Computed values

Crystal, Functional, E − E_initial [eV]
"Si: the Si(001) surface with 1 As, 1 Si and 2 H added, structure a8ff56", DFT-r2SCAN, -0.79